Simulation summary

crystal; symmetry; system; method; volume per atom [Å3/atom]
In4PAsSb2; #160; at 0.5 GPa; MACE-MPA-0+D3(BJ) (machine-learned potential); 30.5